Calculated properties

compound, space group, system, theory, remark, result
Cl on O's site in amorphous Ga-Zn oxide (Ga:Zn = 2:1), -, "mean over sites, Fermi level at the conduction band minimum, against ½Cl2 and ½O2", DD-PBE0, a learned potential made the glass; not checked against measurements, formation energy in charge state +1 3.11 eV
oxygen vacancy near the HfO₂/GaAs(110) interface, -, "0.8 Å into the amorphous HfO2 from interface 1, the upper (110) face of GaAs against HfO2, at a site bonded to 1 Ga + 2 Hf, Fermi level at the VBM of GaAs, against O2 molecules", r2SCAN, one site in one model; not converged with the cell's size; not checked against measurements, defect formation energy in charge state -1 6.06 eV; defect formation energy in charge state -2 6.90 eV
RhSi, "Pnma, no. 62", "neutral Vac_Si center, element-rich limits at μi = μi(pure element) or where a vacancy formation energy reaches zero, other compounds neglected", r2SCAN, not checked against measurements, formation energy under Rh-rich conditions 1.38 eV; formation energy under Si-rich conditions 3.07 eV
substitutional Al on an Zr site near the amorphous ZrO₂/amorphous Al₂O₃ interface, -, "0.7 Å into the amorphous ZrO2 from interface 1, at a site bonded to 7 O, Fermi level at the VBM of amorphous ZrO2, against fcc Al and hcp Zr", r2SCAN, one site in one model; not converged with the cell's size; not checked against measurements, defect formation energy in charge state 0 3.53 eV
H(ads) on tetragonal WSi₂(112) with Si termination and 4.8 F(ads) per nm² already present, -, surface cell area 1.24 nm², RPBE//rev-vdW-DF2, the same calculation in rev-vdW-DF2 missed its lab check on clean surfaces, formation energy referenced to gas-phase H₂ -0.19 eV; change in adsorption energy relative to the clean surface (positive = weaker binding) 0.34 eV
SiH₂I adsorbed on the Si-terminated (110) face of Mo₃Si after preadsorption of 3.7 N(CH₃)₂ species per nm², -, surface cell area 1.35 nm², optB88-vdW//rev-vdW-DF2, the same calculation in rev-vdW-DF2 missed its lab check on clean surfaces; the search may have missed a lower arrangement of the layer, "formation energy referenced to gas-phase SiH₄, HI and H₂ -1.82 eV"
Ta(HI)(NH)I₄ adsorbed on the N termination of epsilon-TaN(10-11), -, -, RPBE//rev-vdW-DF2, "the same calculation in rev-vdW-DF2 missed its lab check; some starts fell apart, so it may be short-lived", "formation energy (reference phases: Ta(s), HI(g), NH₃(g), H₂(g)) -4.11 eV"
W substituting for Si near the interface between Si₄O₅N₂ and Si(001), -, "1.4 Å into the amorphous Si4O5N2 from interface 2, at a site bonded to 1 N + 3 O, Fermi level at the VBM of Si, against bcc W and Si", HSE06, one site in one model; a hybrid's energy for a metal is a doubtful reference; not checked against measurements, defect formation energy in charge state +1 4.67 eV; defect formation energy in charge state 0 5.32 eV
N interstitial near the amorphous HfO₂/amorphous InGaZn₄O₇ interface, -, "0.6 Å into the amorphous HfO2 from interface 2, bonded to 3 O at charge +5, bonded to 1 Hf + 1 In + 1 O + 1 Zn at charge -1, Fermi level at the VBM of amorphous InGaZn4O7, against N2 molecules", HSE06, one site in one model; includes a wider rearrangement of the stack; not converged with the cell's size; its depth differs with its charge; not checked against measurements, defect formation energy in charge state +5 -5.98 eV; defect formation energy in charge state +4 -4.76 eV; defect formation energy in charge state +3 -3.30 eV
CHCCHCHCO on Pt(111), -, -, optB88-vdW//rev-vdW-DF2, the same calculation in rev-vdW-DF2 missed its lab check, "formation energy referenced to gas-phase CH₄, H₂O and H₂ 5.65 eV"
interstitial O in amorphous InGaZnO4 of low density (5.53 g/cm³), -, "at a site where it rests at charge 0 as a peroxide ion, with O bonded to Zn at 1.96 Å, In at 2.13 Å, and O bonded to In at 2.18 Å, In at 2.24 Å, In at 2.33 Å, Fermi level at the conduction band minimum, against ½O2", r2SCAN, "a learned potential made the glass; not checked against measurements, and a related check on crystals missed; a single hole may be bound too weakly; one site in one model; includes a lasting rearrangement of the glass", formation energy in charge state -1 -0.11 eV
single O atom on the Ir(111) surface bearing 2.5 MeC(NMe)2 per nm², -, "1.61 nm² cell, Me-amd: N,N'-dimethylacetamidinate", r2SCAN+rVV10//rev-vdW-DF2, the same calculation in rev-vdW-DF2 missed its lab check on clean surfaces, "formation energy (reference species: H₂O(g), H₂(g)) 0.38 eV"